DFT results

| formula | space group | case | functional | remark | result |
|---|---|---|---|---|---|
| ZnN6 | P1 | - | DFT (LDA) | - | calculated largest energy gap near the Fermi level 3.522 eV; calculated HOMO-LUMO gap 3.522 eV |
| InGa5P4As2 | C222 | neutral missing gallium atom (VGa) (site 2 of 3), 24-atom cell | DFT (LDA) | - | calculated largest energy gap near the Fermi level 0.566 eV; calculated HOMO-LUMO gap 0.000 eV |
| Sn4PtS2Se8 | P3m1 | neutral Sn-on-S antisite (next to 3 Pt), 45-atom cell | SCAN0 | doubtful | calculated largest energy gap near the Fermi level 0.569 eV; calculated HOMO-LUMO gap 0.569 eV |
| MgFeF4 | C2/c | chlorine-on-fluorine substitution (ClF) (next to 1 Fe and 2 Mg), 1 in 16 | hybrid DFT (HSE06) | doubtful | calculated largest energy gap near the Fermi level 3.927 eV |